DFT results

crystal & space group & case & theory & spread of the onset of absorption between polarisations [eV] & absorption coefficient at 589 nm [per μm] & limiting solar efficiency of a film 500 nm thick [%] & electronic permittivity by independent particles \\
\hline
hexagonal BaHfS$_3$ (barium hafnium sulfide) & P6$_3$mc, #186 & gap: HSE06, wavelength: 589, thickness: 500 & r2SCAN with independent particles and HSE06's gap & 0.63 & 28.31 & 25.9 & 7.18 \\